Cl diffusion in bulk fcc Ag was studied in GGA-PBEsol (remark: the same calculation in r2SCAN missed its lab check), where its migration barrier of the pair of substitutional Cl and a vacancy on Ag sites equals 0.84 eV and its migration barrier of the Cl interstitial or interstitialcy equals 0.27 eV.